Calculated properties

We ran ωB97X-D3(BJ) on gaseous MnF (name: manganese monofluoride) and found that its vibrational zero-point energy is 0.038 eV and its harmonic vibrational frequency is 614 cm^-1.
When gaseous GaCl3(PH3)⁺ (doublet, in loosely held pieces, cation of: trichloro(phosphine)gallium) is calculated with ωB97X-D3(BJ) (remark: DFT may falsely share the charge between the ion's pieces), the vibrational zero-point energy is 0.837 eV, the lowest harmonic frequency is 35 cm^-1 and the largest harmonic wavenumber is 2588 cm^-1.
When gaseous Rh(SiH3)(CO)3 (name: tricarbonyl(silyl)rhodium) is calculated with ωB97X-D3(BJ), the vibrational zero-point energy is 1.351 eV.
When gaseous Fe(CO)⁻ (quartet, anion of: carbonyliron) is calculated with ωB97X-D3(BJ), the vibrational zero-point energy is 0.180 eV.
When gaseous OsOF3⁺ (triplet, cation of: trifluorooxoosmium) is calculated with ωB97X-D3(BJ), the vibrational zero-point energy is 0.275 eV, the lowest harmonic frequency is 80 cm^-1 and the largest harmonic wavenumber is 1135 cm^-1.
We ran ωB97X-D3(BJ) on gaseous ZnMe(NSi2H6) (name: (disilylamido)(methyl)zinc) and found that its vibrational zero-point energy is 2.525 eV.
We ran ωB97X-D3(BJ) on gaseous Cu(OtBu) (name: (tert-butoxo)copper) and found that its vibrational zero-point energy is 3.409 eV.
We ran ωB97X-D3(BJ) on gaseous ScH⁺ (doublet, cation of: scandium monohydride) and found that its vibrational zero-point energy is 0.104 eV and its harmonic vibrational frequency is 1670 cm^-1.
When gaseous CI3⁺ (singlet, cation of: triiodomethyl radical) is calculated with ωB97X-D3(BJ), the vibrational zero-point energy is 0.153 eV.
We ran ωB97X-D3(BJ) on gaseous TeF3 (name: tellurium trifluoride) and found that its vibrational zero-point energy is 0.148 eV.
When gaseous TiEtCl2⁺ (singlet, cation of: dichloro(ethyl)titanium) is calculated with ωB97X-D3(BJ), the vibrational zero-point energy is 1.818 eV.
We ran ωB97X-D3(BJ) on gaseous BrCl (name: bromine monochloride) and found that its vibrational zero-point energy is 0.029 eV and its harmonic vibrational frequency is 470 cm^-1.
We ran ωB97X-D3(BJ) on gaseous InMe2(CH2SiMe3)⁻ (doublet, anion of: dimethyl(trimethylsilylmethyl)indium) and found that its vibrational zero-point energy is 5.623 eV.
When gaseous Fe(CO)5 (name: pentacarbonyliron) is calculated with ωB97X-D3(BJ), the vibrational zero-point energy is 1.177 eV.
When gaseous InI (name: indium monoiodide) is calculated with ωB97X-D3(BJ), the vibrational zero-point energy is 0.012 eV and the harmonic vibrational frequency is 200 cm^-1.
We ran ωB97X-D3(BJ) on gaseous SnF4⁺ (doublet, cation of: tin tetrafluoride) and found that its vibrational zero-point energy is 0.205 eV, its lowest harmonic frequency is 98 cm^-1 and its largest harmonic wavenumber is 774 cm^-1.
When gaseous Mg(OH)2⁺ (doublet, cation of: dihydroxomagnesium) is calculated with ωB97X-D3(BJ), the vibrational zero-point energy is 0.682 eV, the lowest harmonic frequency is 214 cm^-1 and the largest harmonic wavenumber is 3870 cm^-1.
When gaseous HfCl4(CO) (name: carbonyltetrachlorohafnium) is calculated with ωB97X-D3(BJ), the vibrational zero-point energy is 0.328 eV, the lowest harmonic frequency is 52 cm^-1 and the largest harmonic wavenumber is 2300 cm^-1.
We ran ωB97X-D3(BJ) on gaseous RuF5⁻ (quintet, anion of: ruthenium pentafluoride) (remark: a ground state's spin is unsure) and found that its vibrational zero-point energy is 0.268 eV, its lowest harmonic frequency is 94 cm^-1 and its largest harmonic wavenumber is 630 cm^-1.
We ran ωB97X-D3(BJ) on gaseous Fe(CO)2 (name: dicarbonyliron) and found that its vibrational zero-point energy is 0.416 eV, its lowest harmonic frequency is 71 cm^-1 and its largest harmonic wavenumber is 2192 cm^-1.
We ran ωB97X-D3(BJ) on gaseous MoCp(allyl)(CO)2⁺ (doublet, cation of: (allyl)dicarbonyl(cyclopentadienyl)molybdenum) and found that its vibrational zero-point energy is 4.763 eV.
We ran ωB97X-D3(BJ) on gaseous Co(CO)2(NO)(PH3) (name: dicarbonyl(nitrosyl)(phosphine)cobalt) and found that its vibrational zero-point energy is 1.409 eV.
When gaseous CFCl⁺ (doublet, cation of: chlorofluoromethylene) is calculated with ωB97X-D3(BJ), the vibrational zero-point energy is 0.186 eV.
When gaseous AlMe3(PH3)⁺ (doublet, cation of: trimethyl(phosphine)aluminium) is calculated with ωB97X-D3(BJ), the vibrational zero-point energy is 3.608 eV.